Calculated properties

When a Li atom occupying a Cu lattice site (site 9 of 10) in triclinic AgCu$_{19}$ [P$\bar{1}$, #2] (1 in 38) is calculated with DFT-PBEsol, the density of states within about 0.4 eV of the Fermi level is 0.294 states/eV per atom.